DFT results

## an O vacancy near the interface of orthorhombic Hf0.5Zr0.5O2(100) on amorphous SiO2, 1.8 Å into the orthorhombic Hf0.5Zr0.5O2 from interface 2, at a site bonded to 1 Hf + 2 Zr
r2SCAN meta-GGA results
remark: one site in one model; a metastable level in HSE06; the same calculation in HSE06 missed its lab check
ε(0/-1) − E_VBM (orthorhombic Hf0.5Zr0.5O2): 4.15 eV
ε(-1/-2) − E_VBM (orthorhombic Hf0.5Zr0.5O2): 4.10 eV